Ti3Cu4 on Ga2AsSb(001) was studied in r²SCAN, where its interface energy equals 0.02 J m-2.
β-Ga2O3(100) with a RuSb overlayer was studied in r²SCAN, where its interface energy equals 1.20 J m-2.
Ge(111) with a Ti3Pd5 overlayer was studied in r²SCAN, where its interface energy equals -0.01 J m-2.
Within r²SCAN, AlN(0001) with a NbSi2 overlayer is found to have an interface energy of 2.80 J m-2.